(101)-oriented alpha-cristobalite SiO₂ with 4.9 Q3 Si-OH surface sites per nm², band of the C-C stretch of CH bonded to two C and Hf (mixed with the skeletal bend at HfH bonded to five C, N and O; the lower in wavenumber of 2 such; one mode per cell) at the reacting site after the step O-Hf(C5H5)(NMe2)2* → O-HfH(C5H5)(NMe2)* + MeN=CH2 (earlier: HfCp(NMe2)3 binds at O-H and loses NMe2 as HNMe2), slab model with a cell area of 1.6 nm² | DFT-PBEsol (remark: not checked against measurements; the product may have lower forms) | infrared intensity I⊥ (per cell, field perpendicular to the surface plane): 0.4 km/mol
AlN(101̄0) surface with each top-layer Al capped by one NH₂ and each top-layer N by one H, band of the N-H stretch of hydrogen-bonded NH bonded to three Al (one mode per cell) at the reacting site after the step N-H* + SiMe3(NMe2) → N-SiMe3* + HNMe2, slab model with a cell area of 0.9 nm² | DFT-PBEsol (remark: not checked against measurements; the product may have lower forms) | infrared intensity I⊥ (per cell, field perpendicular to the surface plane): 31 km/mol
(2×1)-reconstructed Ge(100) surface with each dimer capped by one OH and one H and all OH on the same side of the row, band of the bend of GeH bonded to three Ge (6 modes per cell) at the reacting site after the step O-H* + HfCl4 → O-HfCl3* + HCl, slab model with a cell area of 1.3 nm² | rev-vdW-DF2 (remark: not checked against measurements; the product may have lower forms) | infrared intensity I⊥ (per cell, field perpendicular to the surface plane): 2.0 km/mol
bare Mo(110), band of the Ti-Cl stretch of Cl bonded to Mo and Ti (one mode per cell) at the reacting site after the step TiCl4 → TiCl3* + Cl*, 1.1 nm² cell | r2SCAN+rVV10 (remark: not checked against measurements; the product may have lower forms) | infrared intensity I⊥ (per cell, field perpendicular to the surface plane): 2.9 km/mol
β-Si₃N₄(0001) with surface densities of 6.0 nm⁻² for NH₂ and 6.0 nm⁻² for NH, band of the skeletal bend at Mo bonded to five C and N (mixed with the skeletal bend at C bonded to Mo and O; 2 modes per cell) at the reacting site after the step Mo(CO)6 → Mo(CO)5* + CO, slab model with a cell area of 1.5 nm² | r2SCAN+rVV10 (remark: not checked against measurements; the product may have lower forms) | infrared intensity I⊥ (per cell, field perpendicular to the surface plane): 35 km/mol
OH-covered monoclinic HfO₂(1̄11) (2.3 terminal OH nm⁻², 2.3 bridging OH nm⁻²), band of the skeletal bend at Si bonded to two C, N and O (the lower in wavenumber of 2 such; 2 modes per cell) at the reacting site after the step O-H* + SiMe2(NMe2)2 → O-SiMe2(NMe2)* + HNMe2, slab model with a cell area of 1.3 nm² | rev-vdW-DF2 (remark: not checked against measurements; the product may have lower forms; less sure, as it couples to atoms that were held) | infrared intensity I⊥ (per cell, field perpendicular to the surface plane): 1.5 km/mol
OH-terminated α-Al₂O₃(0001) with 15.3 bridging OH nm⁻², band of the torsion of OH bonded to Mo (mixed with the bend of OH bonded to two Al; one mode per cell) at the reacting site after the step O-MoF5* + H2O → O-MoF4(OH)* + HF (earlier: MoF6 binds at O-H and loses F as HF), slab model with a cell area of 1.4 nm² | rev-vdW-DF2 (remark: not checked against measurements; the product may have lower forms; less sure, as it couples to atoms that were held) | infrared intensity I⊥ (per cell, field perpendicular to the surface plane): 2.1 km/mol
amorphous Si₂N₂O with 1.7 NH₂/nm², 3.4 OH/nm² and 3.4 NH/nm², band of the Si-O stretch of OH bonded to Si (mixed with the motion of the slab's own bonds; the higher in wavenumber of 2 such; 3 modes per cell), slab model with a cell area of 1.2 nm² | DFT-PBEsol (remark: not checked against measurements; one small patch, and a learned potential made the glass; rough, from few k-points) | IR band intensity per simulation cell (sum over both field directions parallel to the surface): 490 km/mol
clean Si0.75Ge0.25(001)-2×1, band of the Si-Si stretch of SiH2 bonded to two Si (mixed with the motion of the slab's own bonds; Si-Si stretch of SiH2 bonded to Si; one mode per cell) at the reacting site after the step Si2H6(g) → Si2H5* + H* (at the two atoms of one dimer (bare Si and bare Si)), slab model with a cell area of 2.4 nm² | rev-vdW-DF2 (remark: not checked against measurements; the product may have lower forms) | infrared intensity I⊥ (per cell, field perpendicular to the surface plane): 0.1 km/mol
Si0.5Ge0.5(100)-(2×1), with one H on each dimer atom, band of the bend of GeH bonded to two Ge and Si (mixed with the bend of GeH bonded to Ge and two Si; 2 modes per cell), 1.2 nm² cell | r2SCAN+rVV10 (remark: not checked against measurements; this method's intensities are noisy on Si and Ge, and weak ones by twofold or more; one random arrangement of the alloy) | infrared intensity I⊥ (per cell, field perpendicular to the surface plane): 0.7 km/mol
clean Si0.25Ge0.75(001)-2×1, band of the umbrella of SiH3 bonded to Si (one mode per cell) at the reacting site after the step SiH4(g) → SiH3* + H* (at the two atoms of one dimer (bare Si and bare Si)), slab model with a cell area of 2.5 nm² | DFT-PBEsol (remark: not checked against measurements; the product may have lower forms; rough, from few k-points) | IR band intensity per simulation cell (sum over both field directions parallel to the surface): 180 km/mol
H-saturated Si(100)-2×1 (two H per dimer, one on each Si), band of the rock of CH3 bonded to Al (the 3rd highest in wavenumber of 3 such; one mode per cell) at the reacting site after the step Si-H* + AlMe3 → Si-AlMe2* + CH4, slab model with a cell area of 1.2 nm² | DFT-PBEsol (remark: not checked against measurements; the product may have lower forms) | infrared intensity I⊥ (per cell, field perpendicular to the surface plane): 0.0 km/mol
GaN(0001) covered by 3/4 ML OH + 1/4 ML H₂O at Ga atop sites, band of the torsion of OH bonded to Ga (mixed with the Ga-O stretch of OH bonded to Ga; torsion of OH2 bonded to Ga; the highest in wavenumber of 4 such; one mode per cell), slab model with a cell area of 1.0 nm² | DFT-PBEsol (remark: not checked against measurements; the slab has an unscreened polarization field) | infrared intensity I⊥ (per cell, field perpendicular to the surface plane): 0.0 km/mol
hydroxylated wz-ZnO(0001) with 5.6 OH per nm² in bridging positions, band of the O-H stretch of OH bonded to three Zn (one mode per cell) at the reacting site after the step O-H* + MoO2Cl2 → O-MoO2Cl* + HCl, slab model with a cell area of 1.1 nm² | DFT-PBEsol (remark: not checked against measurements; the slab has an unscreened polarization field; the product may have lower forms; rough, from few k-points) | IR band intensity per simulation cell (sum over both field directions parallel to the surface): 32 km/mol